Ti₅Zn₂Ga₅ in No. 12
functional: r²SCAN
Ti 3d orbital occupancy per atom: 3.0
band center ε_3d − EF of occupied Ti states: -1.47 eV
Zn 3d orbital occupancy per atom: 9.9
band center ε_3d − EF of occupied Zn states: -7.79 eV
Ga 4s orbital occupancy per atom: 1.2
band center ε_4s − EF of occupied Ga states: -6.96 eV

Cs₃PbCe₃Te₈ in No. 166
functional: r2SCAN+rVV10
Cs 5p orbital occupancy per atom: 6.0
band center ε_5p − EF of occupied Cs states: -8.72 eV
Pb 6s orbital occupancy per atom: 1.9
band center ε_6s − EF of occupied Pb states: -7.04 eV
Pb 6p orbital occupancy per atom: 1.8
Ce 5d orbital occupancy per atom: 2.0

CdRhIO6 in P-31c
functional: r²SCAN
O 2p orbital occupancy per atom: 4.9
centre of gravity of the occupied O 2p states with respect to the top of the valence band: -3.91 eV

KHSO₅·H₂O in No. 15
functional: r2SCAN+rVV10
K 3p orbital occupancy per atom: 6.0
centre of gravity of the occupied K 3p states with respect to the top of the valence band: -10.41 eV
H 1s orbital occupancy per atom: 0.3
centre of gravity of the occupied H 1s states with respect to the top of the valence band: -6.22 eV
S 3p orbital occupancy per atom: 1.3
centre of gravity of the occupied S 3p states with respect to the top of the valence band: -5.68 eV